Within HSE06+D3, a two-dimensional crystal of NbS2H (R3m, rhombohedral) (number of layers: 2) is found to have an electron affinity of 4.03 eV.
Within r2SCAN+rVV10, the point defect Cl(Se) (site 2 of 2) in a sheet of Mo4S5Se2Te (1 out of 8) (remark: doubtful) is found to have an electron affinity of 3.90 eV.
Within r2SCAN+SOC, an InBiS2(010) slab (C2/m, monoclinic) (5.6-Å-thick slab) is found to have an electron affinity of 4.56 eV.
a BaSrAgBi(110) slab (F-43m, cubic) (11.5-Å-thick slab) was studied in r2SCAN+SOC, where its electron affinity equals 2.72 eV.
a Ge3Si(100) slab (P21/m, monoclinic) (13.7 Å film with H-terminated surfaces) was studied in DFT-r2SCAN, where its electron affinity equals 3.56 eV.
Within DFT-PBEsol, the (11-20) surface of Cd3STe2 (P3m1) (8.9 Å film) is found to have an electron affinity of 4.06 eV.
Within HSE06+D3, a two-dimensional crystal of AuNbS3 (P21/m, monoclinic) (1-layer-thick film) is found to have an electron affinity of 5.17 eV.
Within DFT-r2SCAN, the (010) surface of In2GaSb3 (Imm2) (20.3 Å film) is found to have an electron affinity of 4.16 eV.
Within DFT-r2SCAN, a Ga4NP2As(010) slab (Cm, monoclinic) (3.7-Å-thick slab) is found to have an electron affinity of 3.33 eV.
Within DFT-HSE06, a BeZnS2(010) slab (Pmn21, orthorhombic) (14.5-Å-thick slab) is found to have an electron affinity of 2.71 eV.
Within DFT-PBEsol, a Cu2HgGeSTe3(010) slab (Cm, monoclinic) (12.7-Å-thick slab) is found to have an electron affinity of 4.68 eV.
A two-dimensional crystal of Hf2Zr3S7Se3 was studied in DFT-PBEsol (remark: doubtful: it relaxed to a cell whose proportions differ from the given one's by over 8%), where its electron affinity equals 5.23 eV.
The (001) surface of Rb2VSe5 (C2) (4.9 Å film) was studied in DFT-PBEsol (remark: not the ground state), where its electron affinity equals 2.78 eV.
Within HISS, a GaAlBi2(11-20) slab (R3m, rhombohedral) (9.0-Å-thick slab) is found to have an electron affinity of 3.68 eV.
Within DFT-r2SCAN, an Al4PAs3(11-20) slab (P3m1, trigonal) (9.9-Å-thick slab) is found to have an electron affinity of 3.74 eV.
Within DFT-r2SCAN, a Lu2Si2O7(010) slab (P21/c, monoclinic) (15.9-Å-thick slab) is found to have an electron affinity of 2.33 eV.
A two-dimensional crystal of Hf3Zr2S4Se6 was studied in TASK, where its electron affinity equals 4.73 eV.
Within DFT (LDA), a Rb3Mn2Br7(100) slab (I4/mmm, tetragonal) (7.9-Å-thick slab) (remark: not the ground state) is found to have an electron affinity of 3.76 eV.
Within HSE06+D3, a sheet of BiSeBr (P3m1) (2 layers) (remark: doubtful) is found to have an electron affinity of 4.43 eV.
Within DFT-HSE06, the (001) surface of NaRhF6 (Fm-3m) (8.3 Å film) is found to have an electron affinity of 7.55 eV.
a CaBiO2I(100) slab (I4mm, tetragonal) (8.0-Å-thick slab) was studied in TASK, where its electron affinity equals 1.99 eV.
A two-dimensional crystal of HfS2 (R-3m, rhombohedral) (1-layer-thick film) was studied in HSE06+D3, where its electron affinity equals 4.90 eV.
Within rVV10, a two-dimensional crystal of Ca2MnBr6 (C2/m, monoclinic) (number of layers: 2) is found to have an electron affinity of 4.53 eV.
The (110) surface of InBN2 (I-42d) (9.5 Å film) was studied in DFT (LDA), where its electron affinity equals 4.38 eV.